Calculated properties

formula	symmetry	case	theory	remark	result
4H-SiC	P63mc	I on C's site, on the 2b site with 4 Si neighbours at a mean 1.88 Å	HSE06 hybrid DFT	this charge state isn't settled	r_min(I–Si), charge state q = 0 2.40 Å; off-centre displacement of the I atom at charge 0 0.08 Å; r_min(I–Si), charge state q = -1 2.39 Å; off-centre displacement of the I atom at charge -1 0.12 Å
amorphous In-Zn oxide (In:Zn = 5:1)	-	H atom (neighbours Zn at 1.85 Å (which has 3 O), In at 1.87 Å (5 O); nearest O at 2.60 and 2.68 Å; H at 2.28 Å) at an O vacancy holding two H (charge 0; as two H on metals; the missing O was bonded to 4 In and 1 Zn; nearest metals Zn at 1.7 Å, In at 2.4 Å, In at 2.6 Å, In at 2.7 Å and In at 2.7 Å)	HSE06 on r2SCAN geometries	such values missed their lab check, which had only other elements; a learned potential made the glass	²H quadrupolar coupling constant (C_Q) 0.038 MHz; quadrupole asymmetry parameter η 0.67